First-principles data

Formula; Symmetry; System; Functional; Result; measured
Pb₃SeO₆; R-3, No. 148; -; SCAN+rVV10; calculated smallest direct gap 1.980 eV; -
CuC₂N₃; Pnma, No. 62; +2% equibiaxial strain in (001), other strain components zero; PBEsol; calculated smallest direct gap 2.727 eV; -
3R-MoSe2; R3m; +2% uniaxial strain along [0001]; HSE12; calculated smallest direct gap 2.205 eV; unstrained MoSe2 (P63/mmc): smallest direct gap 1.57 eV (300 K, A exciton transition energy, exciton binding not added)
Zn₃BeSeTe₃; Amm2, No. 38; -; HSE06; "calculated smallest direct gap 2.082 eV; hole mass (harmonic mean over directions) 0.279 m_e"; -